Calculated properties

| formula | system | method | remark | quadrupolar coupling C_Q(²H) [MHz] | EFG asymmetry parameter η |
|---|---|---|---|---|---|
| amorphous gallium-zinc oxide (5:1 Ga:Zn) | H atom (neighbours Ga at 1.55 Å (which has 4 O); nearest O at 2.35 and 2.44 Å) at interstitial H (charge -1; as H on metal; nearest metals Ga at 1.6 Å, Ga at 2.3 Å, Ga at 2.6 Å, Ga at 3.0 Å and Ga at 3.2 Å) | LAK on r²SCAN geometries | such values missed their lab check, which had only other elements; a learned potential made the glass; usually not the lowest form at this charge | 0.081 | 0.19 |